[SevenNet-l3i5 (machine-learned potential)] ScNbO4 (I41/a): elastic constant C11 = 290.0 GPa, elastic constant C12 = 136.0 GPa, elastic constant C13 = 70.09 GPa, elastic constant C33 = 194.2 GPa, elastic constant C44 = 11.67 GPa, highest zone-centre vibration of the computed cell = 751.7 cm⁻¹
[GGA-PBEsol] tetragonal NbScGe (No. 129) (remark: doubtful: the cell is unstable against strain in DFT): elastic constant C11 = 109.2 GPa, elastic constant C12 = 171.6 GPa, elastic constant C13 = 74.19 GPa, elastic constant C33 = 244.8 GPa, elastic constant C44 = 65.39 GPa
[PET-OMAD-S (machine-learned potential)] rhombohedral Al₂ZnLa₄ (No. 166): elastic constant C11 = 48.13 GPa, elastic constant C12 = 49.56 GPa, elastic constant C13 = 26.34 GPa, elastic constant C33 = 67.26 GPa, elastic constant C44 = -2.62 GPa
[r2SCAN meta-GGA] Cs2LiAlH6 (Fm-3m): elastic constant C11 = 22.70 GPa, elastic constant C12 = 29.45 GPa, elastic constant C44 = 29.69 GPa
[GGA-PBEsol] trigonal InIr₂O₆ (No. 162) (remark: doubtful: the cell is unstable against strain in DFT): elastic constant C11 = 77.99 GPa, elastic constant C12 = 299.8 GPa, elastic constant C13 = 143.4 GPa, elastic constant C33 = 171.6 GPa, elastic constant C44 = 76.33 GPa
[EAM (force field)] cubic Al₂CuNi (No. 225): elastic constant C11 = 57.94 GPa, elastic constant C12 = 66.11 GPa, elastic constant C44 = 55.95 GPa
[PET-OMat-S (machine-learned potential)] tetragonal FeHf₄ (No. 87): elastic constant C11 = 156.6 GPa, elastic constant C12 = 85.86 GPa, elastic constant C13 = 77.02 GPa, elastic constant C33 = 186.1 GPa, elastic constant C44 = 36.13 GPa
[DFT-LDA] tetragonal OsCs₂O₄ (No. 121): elastic constant C11 = 32.01 GPa, elastic constant C12 = 16.70 GPa, elastic constant C13 = 14.64 GPa, elastic constant C33 = 21.14 GPa, elastic constant C44 = 0.11 GPa, highest zone-centre vibration of the computed cell = 899.4 cm⁻¹
[SevenNet-l3i5 (machine-learned potential)] rhombohedral Cu₄NiCo (No. 166): elastic constant C11 = 124.0 GPa, elastic constant C12 = 110.4 GPa, elastic constant C13 = 113.0 GPa, elastic constant C33 = 122.7 GPa, elastic constant C44 = -2.50 GPa
[SevenNet-l3i5 (machine-learned potential)] tetragonal RhLaPF (No. 129): elastic constant C11 = 127.4 GPa, elastic constant C12 = 137.8 GPa, elastic constant C13 = 84.80 GPa, elastic constant C33 = 148.5 GPa, elastic constant C44 = 27.85 GPa
[GGA-PBEsol] MnFeAl2 (I-4m2) (remark: doubtful: the cell is unstable against strain in DFT): elastic constant C11 = 157.1 GPa, elastic constant C12 = 177.4 GPa, elastic constant C13 = 89.15 GPa, elastic constant C33 = 226.5 GPa, elastic constant C44 = 97.22 GPa
[PET-OMAD-S (machine-learned potential)] tetragonal Pt₅IrLa₈ (No. 82): elastic constant C11 = 87.38 GPa, elastic constant C12 = 61.85 GPa, elastic constant C13 = 60.85 GPa, elastic constant C33 = 83.58 GPa, elastic constant C44 = -0.25 GPa
[rigid-ion Morse (force field)] rhombohedral ZnSrO₂ (No. 166) (remark: doubtful: it relaxed to a cell whose proportions differ from the given one's by over 8%): elastic constant C11 = 54.09 GPa, elastic constant C12 = 22.18 GPa, elastic constant C13 = 34.88 GPa, elastic constant C33 = 205.2 GPa, elastic constant C44 = -36.29 GPa
[SevenNet-l3i5 (machine-learned potential)] tetragonal PtCoFe₂ (No. 119): elastic constant C11 = 236.2 GPa, elastic constant C12 = 260.2 GPa, elastic constant C13 = 217.8 GPa, elastic constant C33 = 270.4 GPa, elastic constant C44 = 72.37 GPa
[PET-OMat-S (machine-learned potential)] tetragonal In₂Pd₄Ca (No. 140): elastic constant C11 = 111.4 GPa, elastic constant C12 = 77.72 GPa, elastic constant C13 = 83.52 GPa, elastic constant C33 = 137.0 GPa, elastic constant C44 = 33.12 GPa
[PET-OMAD-S (machine-learned potential)] tetragonal Bi₂SnBa₂ (No. 127) (remark: doubtful: the cell is unstable against strain in DFT): elastic constant C11 = 28.70 GPa, elastic constant C12 = 40.82 GPa, elastic constant C13 = 20.37 GPa, elastic constant C33 = 62.21 GPa, elastic constant C44 = 20.29 GPa
[GGA-PBEsol] tetragonal GeGa₂Te₄ (No. 82) (remark: doubtful: the cell is unstable against strain in DFT): elastic constant C11 = 33.98 GPa, elastic constant C12 = 13.96 GPa, elastic constant C13 = 23.96 GPa, elastic constant C33 = 28.43 GPa, elastic constant C44 = -8.99 GPa
[EAM (force field)] tetragonal NiCo₂Mo (No. 119): elastic constant C11 = 115.8 GPa, elastic constant C12 = 193.9 GPa, elastic constant C13 = 137.2 GPa, elastic constant C33 = 183.6 GPa, elastic constant C44 = 86.00 GPa
[SevenNet-0 (machine-learned potential)] cubic CoIrTiSi (No. 216) (remark: not the ground state): elastic constant C11 = 214.9 GPa, elastic constant C12 = 221.7 GPa, elastic constant C44 = 15.93 GPa
[MACE-MPA-0 (machine-learned potential)] hexagonal InTi₆Sb₂ (No. 189): elastic constant C11 = 136.8 GPa, elastic constant C12 = 143.1 GPa, elastic constant C13 = 104.7 GPa, elastic constant C33 = 107.7 GPa, elastic constant C44 = 60.04 GPa
[EAM (force field)] tetragonal NiPt₂W (No. 139): elastic constant C11 = 222.0 GPa, elastic constant C12 = 222.8 GPa, elastic constant C13 = 206.3 GPa, elastic constant C33 = 296.2 GPa, elastic constant C44 = 78.45 GPa
[GGA-PBEsol] rhombohedral ZnRh₄Zr₂Sc (No. 166) (remark: doubtful: the cell is unstable against strain in DFT): elastic constant C11 = 244.8 GPa, elastic constant C12 = 167.7 GPa, elastic constant C13 = 132.7 GPa, elastic constant C33 = 272.8 GPa, elastic constant C44 = 7.70 GPa
[SevenNet-0 (machine-learned potential)] tetragonal RhTa (No. 129): elastic constant C11 = 236.9 GPa, elastic constant C12 = 238.1 GPa, elastic constant C13 = 199.8 GPa, elastic constant C33 = 274.7 GPa, elastic constant C44 = 45.93 GPa
[EAM (force field)] B2 AlPt: elastic constant C11 = 46.72 GPa, elastic constant C12 = 122.7 GPa, elastic constant C44 = 33.99 GPa
[PET-OMAD-S (machine-learned potential)] tetragonal PtPdGe (No. 129): elastic constant C11 = 204.6 GPa, elastic constant C12 = 168.5 GPa, elastic constant C13 = 141.2 GPa, elastic constant C33 = 298.2 GPa, elastic constant C44 = -17.19 GPa
[PET-OMat-S (machine-learned potential)] SrAg2Te2 (P-3m1) (remark: doubtful: the cell is unstable against strain in DFT): elastic constant C11 = 64.60 GPa, elastic constant C12 = 33.67 GPa, elastic constant C13 = 28.22 GPa, elastic constant C33 = 62.38 GPa, elastic constant C44 = -9.68 GPa
[EAM (force field)] rhombohedral Ni₃Co₃W₂ (No. 155): elastic constant C11 = 232.4 GPa, elastic constant C12 = 182.0 GPa, elastic constant C13 = 133.2 GPa, elastic constant C33 = 252.7 GPa, elastic constant C44 = 41.28 GPa
[GGA-PBEsol] tetragonal Li₂KF₃ (No. 139) (remark: doubtful: the cell is unstable against strain in DFT): elastic constant C11 = 50.72 GPa, elastic constant C12 = 102.9 GPa, elastic constant C13 = 14.39 GPa, elastic constant C33 = 87.75 GPa, elastic constant C44 = 17.58 GPa
[PET-OMAD-S (machine-learned potential)] LaRhBN (P4/nmm): elastic constant C11 = 214.6 GPa, elastic constant C12 = 119.7 GPa, elastic constant C13 = 82.58 GPa, elastic constant C33 = 281.0 GPa, elastic constant C44 = -49.82 GPa
[PET-OMat-S (machine-learned potential)] tetragonal CuRhTi (No. 107) (remark: doubtful: the cell is unstable against strain in DFT): elastic constant C11 = 162.3 GPa, elastic constant C12 = 189.3 GPa, elastic constant C13 = 126.8 GPa, elastic constant C33 = 227.5 GPa, elastic constant C44 = 76.56 GPa
[CHGNet 0.3.0 (machine-learned potential)] rhombohedral SnVO₂ (No. 166): elastic constant C11 = -194.9 GPa, elastic constant C12 = 395.7 GPa, elastic constant C13 = 57.50 GPa, elastic constant C33 = 158.9 GPa, elastic constant C44 = 7.22 GPa
[SevenNet-0 (machine-learned potential)] tetragonal Fe₂Sc₃Mg (No. 123): elastic constant C11 = 112.0 GPa, elastic constant C12 = 69.93 GPa, elastic constant C13 = 65.17 GPa, elastic constant C33 = 88.58 GPa, elastic constant C44 = -25.53 GPa